clean ruthenium (0001) versus OH-terminated amorphous SiO2 (4.1 OH/nm²), initial uptake of tricarbonyl(trimethylenemethane)ruthenium after the inhibitor trimethoxy(propyl)silane (100 Pa; a layer with a one-molecule gap in each cell wherever it stays), precursor pressure at the surface 10 Pa; transition-state theory on optB88-vdW//r2SCAN+rVV10 (no better than guessing on published processes) (remark: r2SCAN+rVV10 missed its lab check on sticking probabilities; first steps on ideal surfaces, not a film's selectivity; one patch of a glass that a learned potential made; the reference surface relaxed to a lower form; the slab has a lower form; this approach missed its lab check on selectivity; uptake on Ru(0001) may be too high); log10[uptake rate on Ru(0001) / uptake rate on SiO2] at 150 °C: 4.6